Within r2SCAN+rVV10, CdSbSe2I (C2/m) is found to have an electron density-of-states effective mass of 0.783 m₀, an effective electron mass mn* in the direction of lowest mass of 0.16 m₀, an electron effective mass in the heaviest direction of 1.009 m₀, a vertical energy gap from the conduction band edge to the next band up of 0.68 eV, a hole DOS mass of 1.91 m₀ and a hole effective mass in the lightest direction of 0.532 m₀.

MgRuB (Fddd) was studied in r2SCAN, at 300 K with vibrations, where its vibrationally corrected r²SCAN volume at 300 K equals 13.17 Å³ per atom.

VK3O4 (I-42m) was studied in r2SCAN+rVV10, where its volumetric mass density equals 2.66 g/cc and its E_coh equals 4.73 eV per atom.

Within HSE06, Sb2(NH3)O3 (P31m) is found to have a theoretical bandgap energy of 3.84 eV.